Simulation summary

Formula; Space group; Case; Theory; Result
ScMg2; #129; interstitial H (H_i); r²SCAN; "binding energy of one added H atom 1.10 eV; volume that one added H atom takes up 2.0 Å³; change of the cell's net moment with one H atom added -0.77 μB"
Pr2Pt; Pnma; -; r²SCAN; "density 9.41 g/cm³; energy above competing phases 0 meV/atom; states at Fermi level 1.09 per eV per atom"
copper(II) molybdate-III; #2; neutral O-site vacancy (VO); r²SCAN; change of the net moment by a vacancy 0.73 μB
PdAl12; #65; (171) facet; r²SCAN; work function 4.2 eV
Nb3Sn7; #2; (001) facet; r2SCAN+rVV10; surface energy 0.7 J/m2
Si: the Si(001) surface with 2 Br and 1 H added, and 2 Si removed, structure 24d6bf; -; -; r²SCAN; energy from the start 0.03 eV
CsCuO; #63; -; r2SCAN+rVV10; "density 4.67 g/cm³; energy above competing phases -48 meV/atom; cohesive energy 3.68 eV/atom"
CaScRh2; #225; (210) facet; r²SCAN; surface energy 1.5 J/m2